Compound; Space group; System; Method; Remark; Surface formation energy [J m-2]
AlFeF5 (100); Immm, no. 71; 7.2 Å thin film; vdW-DF-C09; doubtful: it includes the strain energy of another functional's geometry; 0.92
Co2Fe3 (010); Fmmm, no. 69; 3.9 Å thin film; PET-OMat-S (machine-learned potential); -; 2.35
GaAlN2; R3m; (11-20) surface, 6.3 Å film; PET-MAD-S 1.6 (machine-learned potential); -; 2.22
Sc4InN5; C2/m; (100) surface, 13.8 Å film; PET-MAD-S 1.6 (machine-learned potential); -; 3.49